First-principles data

Calculations on Sc5Ag4Cd (P4/mmm) with DFT-HSE06 yield a cell volume per atom of 20.6 Å³/atom. Calculations on monoclinic Mo₃VS₂Se₆ (Pm, no. 6) (+2.4% biaxial strain parallel to (001)) with mBEEF yield a D(E) averaged from about 0.4 eV below to about 0.4 eV above E_F of 0.296 states/eV per atom.